DFT results

| Crystal | Method | Remark | Result |
|---|---|---|---|
| amorphous (Al2O3)0.267(MgO)0.396(SiO2)0.284(Y2O3)0.053 | HSE06 | a learned potential made the glass | calculated E_gap (incl. tail states) 5.23 eV |
| amorphous (La2O3)0.397(SiO2)0.413(Al2O3)0.19 | HSE06 | a learned potential made the glass | calculated E_gap (incl. tail states) 5.34 eV |
| amorphous In90Zn10 oxide | r2SCAN+rVV10 | a learned potential made the glass | dens. 6.667 g/cc; Young's modulus 93.3 GPa; average cation coordination number 5.45; average distance between bonded atoms 2.144 Å; ΔE_f -1.74 eV atom⁻¹ |
| amorphous Zr60Nb31Hf9 oxide | r2SCAN+rVV10 | a learned potential made the glass | dens. 5.617 g/cc; Young's modulus 120 GPa; average cation coordination number 6.34; average distance between bonded atoms 2.084 Å; ΔE_f -3.40 eV atom⁻¹ |
| amorphous Ga7Ge34As11S48 | a learned potential | - | dens. 3.594 g/cc; atomic number density 40.68 atoms/nm³; average coordination 2.952 |
| amorphous B5C95 (2.472 g/cm3) | r2SCAN+rVV10 | a learned potential made the glass | Young's modulus 353 GPa; mean coordination number ⟨r⟩ 3.20; average distance between bonded atoms 1.467 Å; ΔE_f 0.589 eV atom⁻¹; hydrostatic pressure P 0.15 GPa |
| amorphous Ge16Sb9Te25Se50 | r2SCAN with HSE06's shift | a learned potential made the glass | n (λ = 1550 nm) 2.982 |
| amorphous Si30C65N5 (at.%, 2.896 g/cm3) | r2SCAN+rVV10 | a learned potential made the glass | Young's modulus 309 GPa; mean coordination number ⟨r⟩ 3.66; average distance between bonded atoms 1.754 Å; ΔE_f 0.380 eV atom⁻¹; hydrostatic pressure P 2.3 GPa |
| amorphous Al0.4Si0.4Y0.2O1.035N0.443 | r2SCAN+rVV10 | a learned potential made the glass | dens. 3.461 g/cc; Young's modulus 134 GPa; average cation coordination number 4.63; average distance between bonded atoms 1.925 Å; ΔE_f -2.63 eV atom⁻¹ |
| amorphous As50Sb11Te39 | r2SCAN+rVV10 | a learned potential made the glass | dens. 5.450 g/cc; Young's modulus 23.1 GPa; mean coordination number ⟨r⟩ 2.69; ΔE_f 0.0981 eV atom⁻¹ |
| amorphous Si0.59B0.41O1.638N0.105 | r2SCAN with HSE06's shift | a learned potential made the glass | calculated optical band gap (Tauc) 7.50 eV; n (λ = 633 nm) 1.492 |
| amorphous Si0.54Al0.46O0.795N0.65 | r2SCAN | a learned potential made the glass | static relative permittivity 8.72 |
| amorphous Si69Y31 oxynitride with 56% N | r2SCAN+rVV10 | a learned potential made the glass | dens. 3.728 g/cc; Young's modulus 143 GPa; average cation coordination number 4.71; average distance between bonded atoms 1.984 Å; ΔE_f -2.14 eV atom⁻¹ |
| amorphous Hf0.65Lu0.35O0.73N0.73 | r2SCAN with HSE06's shift | a learned potential made the glass | calculated optical band gap (Tauc) 3.33 eV; n (λ = 633 nm) 2.427 |
| amorphous Fe62Hf16B22 | r2SCAN | a learned potential made the glass | dens. 9.207 g/cc; mean coordination number ⟨r⟩ 11.9; average distance between bonded atoms 2.550 Å; ΔE_f -0.0619 eV atom⁻¹ |
| amorphous (ZrO2)0.625(Bi2O3)0.25(TiO2)0.125 | r2SCAN with HSE06's shift | a learned potential made the glass | calculated optical band gap (Tauc) 3.66 eV; n (λ = 633 nm) 2.313 |
| amorphous (Ga2O3)0.351(GeO2)0.378(WO3)0.27 | r2SCAN+rVV10 | a learned potential made the glass | dens. 4.879 g/cc; Young's modulus 58.2 GPa; average cation coordination number 4.47; average distance between bonded atoms 1.838 Å; ΔE_f -1.95 eV atom⁻¹ |
| amorphous Si0.8B0.2O0.422N0.985 | r2SCAN+rVV10 | a learned potential made the glass | dens. 2.747 g/cc; Young's modulus 187 GPa; average cation coordination number 3.80; average distance between bonded atoms 1.671 Å; ΔE_f -1.50 eV atom⁻¹ |
| amorphous Ge33S50Te17 | r2SCAN+rVV10 | a learned potential made the glass | dens. 3.444 g/cc; Young's modulus 19.1 GPa; mean coordination number ⟨r⟩ 2.66; average distance between bonded atoms 2.337 Å; ΔE_f -0.202 eV atom⁻¹ |
| amorphous Ta75Ge25 oxide | r2SCAN+rVV10 | a learned potential made the glass | dens. 6.762 g/cc; Young's modulus 87.0 GPa; average cation coordination number 5.25; average distance between bonded atoms 1.908 Å; ΔE_f -2.73 eV atom⁻¹ |
| amorphous (SiO2)0.95(MgO)0.05 | HSE06 | a learned potential made the glass | calculated E_gap (incl. tail states) 6.17 eV |
| non-crystalline Si₂₀.₆K₁₂.₃Na₄.₅P₃.₇O₅₈.₈ | r2SCAN with HSE06's shift | a learned potential made the glass | calculated optical band gap (Tauc) 5.98 eV; n (λ = 633 nm) 1.484 |
| amorphous In9Ge36Se55 | r2SCAN | a learned potential made the glass | static relative permittivity 19.7 |
| amorphous Zr95La5 oxynitride with 20% N | r2SCAN | a learned potential made the glass | static relative permittivity 24.9 |